Simulation summary

r2SCAN shifted to the HSE06 gap predicts that O12Sb4Sn (space group #139) has a refractive index at long wavelengths of 1.96, an electronic permittivity of 3.86, a refractive index at 589 nm of 2.03, a birefringence at long wavelengths of 0.039, a birefringence at 589 nm of 0.035 and an onset of direct absorption at 1 per μm of 3.02 eV. r2SCAN+rVV10 shifted to the HSE06 gap predicts that In4S4Si (space group #9) has a refractive index at long wavelengths of 3.34, an electronic permittivity of 11.2, a refractive index at 589 nm of 3.58, a birefringence at long wavelengths of 0.485, a birefringence at 589 nm of 0.748 and an onset of direct absorption at 1 per μm of 1.30 eV. r2SCAN shifted to the HSE06 gap gives CrCs2O12Pu3 (space group #166) a refractive index at long wavelengths of 2.39, an electronic permittivity of 5.70, a refractive index at 589 nm of 2.96, a birefringence at long wavelengths of 0.114, a birefringence at 589 nm of 0.400 and an onset of direct absorption at 1 per μm of 2.05 eV. In experiments on Ge (Fd-3m), the refractive index is 4.02 (at 400 nm). In experiments on Ge (diamond, Fd-3m), the electronic permittivity is 16 (298 K). r2SCAN shifted to the HSE06 gap gives Ge (space group #57) a refractive index at long wavelengths of 3.84, an electronic permittivity of 14.7, a refractive index at 589 nm of 5.03, a birefringence at long wavelengths of 0.102, a birefringence at 589 nm of 0.333 and an onset of direct absorption at 1 per μm of 1.45 eV. r2SCAN+U shifted to the HSE06 gap gives Ca2MnNb2O8 (space group #15) a refractive index at long wavelengths of 2.08, an electronic permittivity of 4.33, a refractive index at 589 nm of 2.14, a birefringence at long wavelengths of 0.063, a birefringence at 589 nm of 0.072 and a Abbe number of 25. r2SCAN+rVV10 shifted to the HSE06 gap gives C8H10N4O2 (space group #2) a refractive index at long wavelengths of 2.02, an electronic permittivity of 4.09, a refractive index at 589 nm of 2.39, a birefringence at long wavelengths of 1.043, a birefringence at 589 nm of 1.793 and an onset of direct absorption at 1 per μm of 2.55 eV. r2SCAN+rVV10 shifted to the HSE06 gap gives FrK3S2 (space group #26) a refractive index at long wavelengths of 1.90, an electronic permittivity of 3.60, a refractive index at 589 nm of 1.98, a birefringence at long wavelengths of 0.015, a birefringence at 589 nm of 0.021 and a Abbe number of 15. r2SCAN+rVV10 shifted to the HSE06 gap predicts that K3Sr2PaS6 (space group C2/m) has a refractive index at long wavelengths of 2.05, an electronic permittivity of 4.20, a refractive index at 589 nm of 2.14, a birefringence at long wavelengths of 0.056, a birefringence at 589 nm of 0.068 and a Abbe number of 16. r2SCAN shifted to the HSE06 gap predicts that NS3Sm3 (space group #62) has a refractive index at long wavelengths of 2.54, an electronic permittivity of 6.43, a refractive index at 589 nm of 2.72, a birefringence at long wavelengths of 0.017, a birefringence at 589 nm of 0.015 and an onset of direct absorption at 1 per μm of 2.66 eV. r2SCAN+rVV10 shifted to the HSE06 gap gives ClNdSe (space group #62) a refractive index at long wavelengths of 2.27, an electronic permittivity of 5.17, a refractive index at 589 nm of 2.40, a birefringence at long wavelengths of 0.187, a birefringence at 589 nm of 0.259 and a Abbe number of 13. r2SCAN+rVV10 shifted to the HSE06 gap gives Br4Ga2Mg (space group #12) a refractive index at long wavelengths of 2.21, an electronic permittivity of 4.90, a refractive index at 589 nm of 2.35, a birefringence at long wavelengths of 0.232, a birefringence at 589 nm of 0.363 and a Abbe number of 11. r2SCAN shifted to the HSE06 gap predicts that Cu2As2O7 (space group C2/c) has a refractive index at long wavelengths of 1.82, an electronic permittivity of 3.33, a refractive index at 589 nm of 1.86, a birefringence at long wavelengths of 0.180, a birefringence at 589 nm of 0.205 and a Abbe number of 30.